MoFe₂B₄, (001) slab, slab thickness of about 12 Å / DFT (PBE) / E_vac − EF 4.56 eV
Pt2GeSi, (001) film, about 11 Å thick (on the ordered crystal's own axes), with C for the outermost Si / DFT (PBEsol) / E_vac − EF 4.56 eV
W₃GeSi₅ (space group Fmm2), (010) slab, d_slab = 13.8 Å / r2SCAN+rVV10 / E_vac − EF 4.39 eV
HfTiGe₂Si₂ (space group C2), (100) slab, d_slab = 6.6 Å / DFT (PBE) / E_vac − EF 4.14 eV
MoSi2-type Ti₂Pd (space group I4/mmm), (110) slab, d_slab = 11.0 Å / DFT-LDA / E_vac − EF 3.91 eV
AuSn₂Sb₂ (space group Aea2), (100) slab, d_slab = 6.6 Å / DFT (PBE) / E_vac − EF 4.09 eV
TaSiC₂ (space group P6₃mc), (10-10) slab, d_slab = 8.3 Å / DFT (PBEsol) / E_vac − EF 4.95 eV
CsCl-type HfRu, (110) slab, d_slab = 6.8 Å / r2SCAN meta-GGA / E_vac − EF 4.47 eV
omega-titanium, (0001) slab, d_slab = 3.7 Å / DFT (PBE) / E_vac − EF 3.27 eV; vs experimental value: Ti (hcp, P63/mmc): work function = 4.45 eV ((0001) face)
Nb₃Te₄ (space group P6₃/m), (0001) slab, d_slab = 7.2 Å / r2SCAN+rVV10 / E_vac − EF 4.44 eV
HfSnS₂Se₂ (space group P2/m), two-dimensional crystal, 1-layer slab / DFT-LDA / E_vac − EF 6.31 eV
marcasite-type nickel diantimonide, (010) slab, d_slab = 6.4 Å / DFT (PBE) / E_vac − EF 4.36 eV
CuO (space group P42/mmc), (101) surface, 7.7 Å film / DFT-LDA / E_vac − EF 5.85 eV; vs experimental value: CuO (tenorite, C2/c): work function = 5.3 eV
B20 ruthenium monosilicide, (001) slab, d_slab = 9.5 Å / HSE06 hybrid DFT / E_vac − EF 4.82 eV
NbSe₂ (niobium diselenide) (space group P6₃/mmc), two-dimensional crystal, 3-layer / PBE+D3(BJ) / E_vac − EF 4.99 eV
Ru₂FePb (space group Fm-3m), (110) slab, d_slab = 4.4 Å / DFT (PBE) / E_vac − EF 4.35 eV